Simulation summary

## non-crystalline In–Ga–Zn oxide with [In]:[Ga]:[Zn] = 1:1:4, O atom (neighbours Ga at 1.85 Å (which has 4 O), Zn at 1.97 Å (3 O), In at 2.10 Å (5 O); 2.73 Å from the defect) at an O vacancy holding one H (charge +1; as H on metal; the missing O was bonded to 1 In and 2 Zn; nearest metals Zn at 1.7 Å, Zn at 1.7 Å, Zn at 2.8 Å, In at 3.0 Å and In at 3.3 Å)
HSE06 ΔSCF on r²SCAN geometries results
remark: not checked against measurements; a learned potential made the glass; includes a lasting rearrangement of the glass; without the cell's charged background, about 0.2 eV higher per unit of positive charge
ΔEB(O 1s) with respect to the pristine-film O average: -0.49 eV

## indium zinc oxide (amorphous, 1 In per 1 Zn), O atom (neighbours Zn at 1.96 Å (which has 4 O), Zn at 1.98 Å (4 O), In at 2.09 Å (5 O), In at 2.28 Å (6 O)), non-defective cell, melt-quench realization 7
r²SCAN ΔSCF results
remark: not checked against measurements; a learned potential made the glass
ΔEB(O 1s) with respect to the pristine-film O average: 0.41 eV

## gallium zinc oxide (amorphous, 1 Ga per 1 Zn), O atom (neighbours Ga at 1.91 Å (which has 4 O), Ga at 1.92 Å (4 O), Ga at 1.98 Å (4 O); 2.19 Å from the defect) at an O vacancy (charge +2; the missing O was bonded to 3 Ga; nearest metals Ga at 1.8 Å, Ga at 1.8 Å, Ga at 2.3 Å, Zn at 3.3 Å and Zn at 3.4 Å)
LAK ΔSCF on r²SCAN geometries results
remark: not checked against measurements; a learned potential made the glass; includes a lasting rearrangement of the glass; without the cell's charged background, about 0.2 eV higher per unit of positive charge
ΔEB(O 1s) with respect to the pristine-film O average: 1.16 eV

## indium gallium oxide (amorphous, 1 In per 2 Ga), O atom (neighbours Ga at 1.81 Å (which has 4 O), Ga at 1.85 Å (4 O), In at 2.15 Å (6 O); 3.62 Å from the defect) at an O vacancy with one H 2.7 Å away (charge -1; as H on metal; the missing O was bonded to 1 In and 2 Ga; the metals nearest to the vacant site are Ga at 0.8 Å, In at 2.3 Å, Ga at 2.8 Å, Ga at 3.2 Å and Ga at 3.5 Å)
HSE06 ΔSCF on r²SCAN geometries results
remark: not checked against measurements; a learned potential made the glass; metals trap two of the electrons, and in HSE06 such forms are almost never as stable as charge +1; without the cell's charged background, about 0.2 eV higher per unit of positive charge
ΔEB(O 1s) with respect to the pristine-film O average: -0.32 eV

## non-crystalline In–Ga–Zn oxide with [In]:[Ga]:[Zn] = 2:1:2, O atom (neighbours Ga at 1.89 Å (which has 4 O), In at 2.09 Å (6 O), In at 2.25 Å (6 O); 2.84 Å from the defect) at an O vacancy holding one H (charge -1; as H on metal; the missing O was bonded to 3 In and 1 Zn; nearest metals In at 1.8 Å, In at 2.2 Å, Zn at 2.2 Å, In at 2.3 Å and Zn at 3.7 Å)
LAK ΔSCF on r²SCAN geometries results
remark: not checked against measurements; a learned potential made the glass; it may ionize in a larger cell; metals trap two of the electrons, and in HSE06 such forms are almost never as stable as charge +1; without the cell's charged background, about 0.2 eV higher per unit of positive charge
ΔEB(O 1s) with respect to the pristine-film O average: -0.46 eV

## clean (1̄11)-oriented monoclinic ZrO₂ surface, O atom (bonded to N, and to Zr of the surface) of intact adsorbed N2O, surface coverage 0.75 nm⁻²
r²SCAN ΔSCF on r²SCAN+rVV10 geometries results
remark: not checked against measurements; less sure, as electrons probably drifted into a level that the hole pulls down
O 1s XPS chemical shift referenced to the O atom bonded to N in the free N₂O molecule: -0.82 eV
screening contribution to the O 1s binding energy shift with respect to O bound to N in gaseous N₂O: -1.68 eV

## hydroxylated α-cristobalite SiO₂(101) (single silanols, 4.9 OH/nm²), O atom (in C4H10O2Sb; bonded to C and Sb; accepting an H bond from O) of the adsorbed product of the step O-H* + Sb(OEt)3 → O-Sb(OEt)2* + EtOH, surface coverage 0.61 nm⁻²
r²SCAN ΔSCF on r²SCAN+rVV10 geometries results
remark: not checked against measurements; the product may have lower forms; less sure, as electrons probably drifted into a level that the hole pulls down
core-level O 1s binding-energy shift (relative to O bonded to C and Sb in gaseous Sb(OEt)3): 0.23 eV
final-state (screening) part of the O 1s shift (relative to O bonded to C and Sb in gaseous Sb(OEt)3): -0.63 eV

## a-HfO₂-coated a-InGa₃Zn₂O₈, O atom (bonded to 3 Ga at 1.86 to 1.87 Å; 2.9 Å from the defect's centre; 3.3 Å into the amorphous InGa3Zn2O8 from the interface) at an O vacancy with added F (charge +1; 1.1 Å into the amorphous InGa3Zn2O8 from the interface) in a stack
r²SCAN ΔSCF on HSE06 geometries results
remark: atoms' shifts narrowly missed their lab check; one small model of the interface; includes a wider rearrangement of the stack
O 1s chemical shift from the average binding energy in the bulk-like region of the amorphous InGa₃Zn₂O₈ in the absence of the defect: 0.79 eV